ThSe2Cl2 (space group C2/m) was studied in r2SCAN+rVV10, where its quadrupole coupling size (Cl) equals 8.02 MHz and its highest NQR line (Cl) equals 4.62 MHz. C2H4F2O6Pb2S2 (space group C2/c) was studied in r2SCAN+rVV10, where its field gradient Vzz (Pb) equals 8.90 ×10²¹ V/m², its field gradient's asymmetry (Pb) equals 0.55, its field gradient Vzz (C) equals 1.84 ×10²¹ V/m², its field gradient's asymmetry (C) equals 0.78, its field gradient Vzz (S) equals -2.61 ×10²¹ V/m² and its field gradient's asymmetry (S) equals 0.16.